DFT-r2SCAN gives tetragonal ordered SrCu$_2$Ga$_{1.5}$Al$_{0.5}$ (P-4m2) a number of electrons in occupied 3d states per Cu atom of 9.7, an occupied Cu 3d band center relative to the Fermi level of -3.23 eV, a number of electrons in occupied 4s states per Ga atom of 1.5, an occupied Ga 4s band center relative to the Fermi level of -6.21 eV, a number of electrons in occupied 4p states per Ga atom of 2.7 and an occupied Ga 4p band center relative to the Fermi level of -2.32 eV. DFT-r2SCAN gives orthorhombic ScCrCo$_2$Sb$_2$ (Pmn2$_1$) a number of electrons in occupied 5s states per Sb atom of 1.6, an occupied Sb 5s band center relative to the Fermi level of -9.99 eV, a number of electrons in occupied 5p states per Sb atom of 3.8 and an occupied Sb 5p band center relative to the Fermi level of -3.48 eV. DFT-r2SCAN predicts that orthorhombic Ce$_2$Co$_3$Ge$_5$ (Ibam) has a number of electrons in occupied 4s states per Ge atom of 1.3, an occupied Ge 4s band center relative to the Fermi level of -8.84 eV, a number of electrons in occupied 4p states per Ge atom of 2.7 and an occupied Ge 4p band center relative to the Fermi level of -3.34 eV. DFT-r2SCAN predicts that cubic Ti$_6$Al$_2$C (Fm-3m) has a number of electrons in occupied 3d states per Ti atom of 2.9, an occupied Ti 3d band center relative to the Fermi level of -1.67 eV, a number of electrons in occupied 3p states per Al atom of 2.7, an occupied Al 3p band center relative to the Fermi level of -2.37 eV, a number of electrons in occupied 2p states per C atom of 3.4 and an occupied C 2p band center relative to the Fermi level of -3.76 eV. DFT-r2SCAN predicts that hexagonal Sc$_6$MnGa$_2$ (P-62m) has a number of electrons in occupied 3d states per Sc atom of 1.8, an occupied Sc 3d band center relative to the Fermi level of -1.27 eV, a number of electrons in occupied 3d states per Mn atom of 5.6, an occupied Mn 3d band center relative to the Fermi level of -3.03 eV, a number of electrons in occupied 4s states per Ga atom of 1.3 and an occupied Ga 4s band center relative to the Fermi level of -6.20 eV. DFT-r2SCAN gives orthorhombic La$_4$Rh$_8$P$_9$ (Cmcm) a number of electrons in occupied 5d states per La atom of 2.2, an occupied La 5d band center relative to the Fermi level of -3.32 eV, a number of electrons in occupied 4f states per La atom of 0.2, an occupied La 4f band center relative to the Fermi level of -2.14 eV, a number of electrons in occupied 4d states per Rh atom of 8.3 and an occupied Rh 4d band center relative to the Fermi level of -3.32 eV. DFT-r2SCAN predicts that tetragonal TiMoAl$_2$ (P4/mmm) has a number of electrons in occupied 3d states per Ti atom of 2.9, an occupied Ti 3d band center relative to the Fermi level of -1.95 eV, a number of electrons in occupied 4d states per Mo atom of 5.5, an occupied Mo 4d band center relative to the Fermi level of -2.30 eV, a number of electrons in occupied 3p states per Al atom of 2.3 and an occupied Al 3p band center relative to the Fermi level of -3.61 eV. DFT-r2SCAN predicts that tetragonal Heusler Rh$_2$FeSn has a number of electrons in occupied 4d states per Rh atom of 8.5, an occupied Rh 4d band center relative to the Fermi level of -2.94 eV, a number of electrons in occupied 3d states per Fe atom of 6.4, an occupied Fe 3d band center relative to the Fermi level of -3.94 eV, a number of electrons in occupied 5s states per Sn atom of 1.3 and an occupied Sn 5s band center relative to the Fermi level of -8.93 eV. DFT-r2SCAN predicts that cubic Pd$_2$AgBi (Fm-3m) has a number of electrons in occupied 6p states per Bi atom of 3.3 and an occupied Bi 6p band center relative to the Fermi level of -3.93 eV. r2SCAN+rVV10 predicts that monoclinic C$_{18}$H$_{12}$N$_2$NiO$_4$ (C2/m) has a number of electrons in occupied 2p states per N atom of 3.4, a barycentre of the filled part of the N 2p band referenced to the valence band edge E$_v$ of -5.02 eV, a number of electrons in occupied 1s states per H atom of 0.7, a barycentre of the filled part of the H 1s band referenced to the valence band edge E$_v$ of -6.44 eV, a number of electrons in occupied 3d states per Ni atom of 8.2 and a barycentre of the filled part of the Ni 3d band referenced to the valence band edge E$_v$ of -1.50 eV. DFT-r2SCAN gives monoclinic K$_2$SrCeO$_4$ (P2/m) a number of electrons in occupied 2p states per O atom of 5.0 and a barycentre of the filled part of the O 2p band referenced to the valence band edge E$_v$ of -1.03 eV. DFT-r2SCAN predicts that Mg2HfRh4Ga (P4/mmm) has a number of electrons in occupied 5d states per Hf atom of 2.9, an occupied Hf 5d band center relative to the Fermi level of -3.10 eV, a number of electrons in occupied 4d states per Rh atom of 8.6, an occupied Rh 4d band center relative to the Fermi level of -2.58 eV, a number of electrons in occupied 4s states per Ga atom of 1.2 and an occupied Ga 4s band center relative to the Fermi level of -7.26 eV. DFT-r2SCAN gives γ-MoC (P-6m2) a number of electrons in occupied 4d states per Mo atom of 4.9, an occupied Mo 4d band center relative to the Fermi level of -3.48 eV, a number of electrons in occupied 2p states per C atom of 3.2 and an occupied C 2p band center relative to the Fermi level of -3.83 eV. r2SCAN+rVV10 gives triclinic C$_9$H$_{12}$N$_6$O$_5$ (P-1) a number of electrons in occupied 2p states per C atom of 2.3, a barycentre of the filled part of the C 2p band referenced to the valence band edge E$_v$ of -6.22 eV, a number of electrons in occupied 1s states per H atom of 0.6, a barycentre of the filled part of the H 1s band referenced to the valence band edge E$_v$ of -6.47 eV, a number of electrons in occupied 2p states per O atom of 4.6 and a barycentre of the filled part of the O 2p band referenced to the valence band edge E$_v$ of -3.87 eV. DFT-r2SCAN gives tetragonal Nb$_{14}$WGa (P4/mmm) a number of electrons in occupied 4p states per Ga atom of 2.3 and an occupied Ga 4p band center relative to the Fermi level of -2.70 eV. DFT-r2SCAN gives tetragonal HfZn$_2$In (P4/mmm) a number of electrons in occupied 5p states per In atom of 2.8 and an occupied In 5p band center relative to the Fermi level of -3.38 eV. r2SCAN+U gives trigonal Ba$_2$FeTiO$_6$ (P3m1) a number of electrons in occupied 2p states per O atom of 5.1 and an occupied O 2p band center relative to the Fermi level of -2.64 eV. DFT-r2SCAN predicts that orthorhombic Ca$_6$IrAg$_5$ (Cmmm) has a number of electrons in occupied 5d states per Ir atom of 8.8, an occupied Ir 5d band center relative to the Fermi level of -1.79 eV, a number of electrons in occupied 4d states per Ag atom of 9.9 and an occupied Ag 4d band center relative to the Fermi level of -5.13 eV. DFT-r2SCAN predicts that monoclinic LiHoO$_2$ (P2$_1$/c) has a number of electrons in occupied 5d states per Ho atom of 1.3, a barycentre of the filled part of the Ho 5d band referenced to the valence band edge E$_v$ of -2.05 eV, a number of electrons in occupied 2p states per O atom of 5.0 and a barycentre of the filled part of the O 2p band referenced to the valence band edge E$_v$ of -1.44 eV. DFT-r2SCAN predicts that Ca2InF7 (P21/c) has a number of electrons in occupied 5s states per In atom of 0.4, a barycentre of the filled part of the In 5s band referenced to the valence band edge E$_v$ of -4.10 eV, a number of electrons in occupied 5p states per In atom of 0.5, a barycentre of the filled part of the In 5p band referenced to the valence band edge E$_v$ of -2.56 eV, a number of electrons in occupied 2p states per F atom of 5.7 and a barycentre of the filled part of the F 2p band referenced to the valence band edge E$_v$ of -1.37 eV. r2SCAN+rVV10 gives Cs2FeTe2 (Ibam) a number of electrons in occupied 5p states per Cs atom of 6.0, a barycentre of the filled part of the Cs 5p band referenced to the valence band edge E$_v$ of -9.22 eV, a number of electrons in occupied 3d states per Fe atom of 6.5, a barycentre of the filled part of the Fe 3d band referenced to the valence band edge E$_v$ of -2.96 eV, a number of electrons in occupied 5s states per Te atom of 1.8 and a barycentre of the filled part of the Te 5s band referenced to the valence band edge E$_v$ of -10.69 eV. DFT-r2SCAN gives tetragonal LaRhCuGa$_2$ (I-4m2) a number of electrons in occupied 3d states per Cu atom of 9.7, an occupied Cu 3d band center relative to the Fermi level of -3.33 eV, a number of electrons in occupied 4s states per Ga atom of 1.2, an occupied Ga 4s band center relative to the Fermi level of -6.87 eV, a number of electrons in occupied 4p states per Ga atom of 2.2 and an occupied Ga 4p band center relative to the Fermi level of -2.68 eV. r2SCAN+rVV10 gives triclinic C$_4$H$_8$AgBF$_4$S$_2$ (P-1) a number of electrons in occupied 1s states per H atom of 0.7, a barycentre of the filled part of the H 1s band referenced to the valence band edge E$_v$ of -6.08 eV, a number of electrons in occupied 3p states per S atom of 3.9, a barycentre of the filled part of the S 3p band referenced to the valence band edge E$_v$ of -3.85 eV, a number of electrons in occupied 2p states per F atom of 5.6 and a barycentre of the filled part of the F 2p band referenced to the valence band edge E$_v$ of -4.91 eV. r2SCAN+rVV10 gives triclinic KPuH$_2$Br$_8$ (P-1) a number of electrons in occupied 3p states per K atom of 6.0, a barycentre of the filled part of the K 3p band referenced to the valence band edge E$_v$ of -12.01 eV, a number of electrons in occupied 6d states per Pu atom of 2.5, a number of electrons in occupied 5f states per Pu atom of 4.9, a barycentre of the filled part of the Pu 5f band referenced to the valence band edge E$_v$ of -1.36 eV and a number of electrons in occupied 1s states per H atom of 0.5. DFT-r2SCAN gives BaCm(PO4)2 (C2/c) a number of electrons in occupied 5p states per Ba atom of 6.0, an occupied Ba 5p band center relative to the Fermi level of -10.24 eV, a Cm 6d orbital occupancy per atom of 1.2, a Cm 6d band centre vs. E$_F$ (occupied states) of -3.66 eV, a Cm 5f orbital occupancy per atom of 6.9 and a Cm 5f band centre vs. E$_F$ (occupied states) of -1.47 eV. DFT-r2SCAN gives NdAu₃Al₇ (R3̄c, rhombohedral) a number of electrons in occupied 5d states per Nd atom of 2.4, an occupied Nd 5d band center relative to the Fermi level of -2.52 eV, a number of electrons in occupied 5d states per Au atom of 9.5, an occupied Au 5d band center relative to the Fermi level of -6.05 eV, a number of electrons in occupied 3p states per Al atom of 2.2 and an occupied Al 3p band center relative to the Fermi level of -3.74 eV. DFT-r2SCAN predicts that trigonal Rb$_3$Hg$_2$F$_9$ (P-3m1) has a number of electrons in occupied 4p states per Rb atom of 6.0, a barycentre of the filled part of the Rb 4p band referenced to the valence band edge E$_v$ of -8.11 eV, a number of electrons in occupied 5d states per Hg atom of 9.6, a barycentre of the filled part of the Hg 5d band referenced to the valence band edge E$_v$ of -5.26 eV, a number of electrons in occupied 2p states per F atom of 5.7 and a barycentre of the filled part of the F 2p band referenced to the valence band edge E$_v$ of -2.39 eV. r2SCAN+rVV10 predicts that Ba6PdS5 (C2/m) has a number of electrons in occupied 5p states per Ba atom of 6.0, a barycentre of the filled part of the Ba 5p band referenced to the valence band edge E$_v$ of -12.56 eV, a number of electrons in occupied 4d states per Pd atom of 9.8, a barycentre of the filled part of the Pd 4d band referenced to the valence band edge E$_v$ of -1.25 eV, a number of electrons in occupied 3p states per S atom of 5.5 and a barycentre of the filled part of the S 3p band referenced to the valence band edge E$_v$ of -1.78 eV. DFT-r2SCAN gives rhombohedral Ag$_3$CuSb$_3$Se$_8$ (R-3m) a number of electrons in occupied 5p states per Sb atom of 2.5, a number of electrons in occupied 4p states per Se atom of 4.6 and an occupied Se 4p band center relative to the Fermi level of -3.14 eV. r2SCAN+rVV10 predicts that monoclinic Tl$_6$BrCl$_5$ (C2/m) has a number of electrons in occupied 6s states per Tl atom of 1.9, a barycentre of the filled part of the Tl 6s band referenced to the valence band edge E$_v$ of -3.69 eV, a number of electrons in occupied 6p states per Tl atom of 0.8, a number of electrons in occupied 4p states per Br atom of 5.3, a barycentre of the filled part of the Br 4p band referenced to the valence band edge E$_v$ of -1.96 eV and a number of electrons in occupied 3p states per Cl atom of 5.4. DFT-r2SCAN gives tetragonal BaPd$_2$PtAs$_2$ (I4/mmm) a number of electrons in occupied 5p states per Ba atom of 6.0, an occupied Ba 5p band center relative to the Fermi level of -13.81 eV, a number of electrons in occupied 4d states per Pd atom of 9.2, an occupied Pd 4d band center relative to the Fermi level of -3.42 eV, a number of electrons in occupied 5d states per Pt atom of 9.1 and an occupied Pt 5d band center relative to the Fermi level of -3.04 eV. r2SCAN+U predicts that monoclinic Cs$_2$CrP$_3$O$_{10}$ (P2$_1$/c) has a number of electrons in occupied 2p states per O atom of 5.0 and a barycentre of the filled part of the O 2p band referenced to the valence band edge E$_v$ of -3.49 eV.